1. bare Rh(111) surface relative to amorphous SiO2 with 4.1 OH nm⁻², initial uptake of RuO4 with no inhibitor, precursor at 10 Pa: transition-state theory on optB88-vdW//r²SCAN+rVV10 (no better than guessing on published processes) (remark: r2SCAN+rVV10 missed its lab check on sticking probabilities; first steps on ideal surfaces, not a film's selectivity; one patch of a glass that a learned potential made; the limits are for a further step that takes 1 s or no time; the slab has a lower form; this approach missed its lab check on selectivity; uptake on Rh(111) may be too high) lower limit of log10 of the uptake rate on Rh(111) over that on SiO2 (150 °C) 10.1, lower limit of log10 of the uptake rate on Rh(111) over that on SiO2 (250 °C) 9.0, lower limit of log10 of the uptake rate on Rh(111) over that on SiO2 (350 °C) 8.2, upper limit of log10 of the uptake rate on Rh(111) over that on SiO2 (150 °C) 22.2, upper limit of log10 of the uptake rate on Rh(111) over that on SiO2 (250 °C) 21.1, upper limit of log10 of the uptake rate on Rh(111) over that on SiO2 (350 °C) 20.3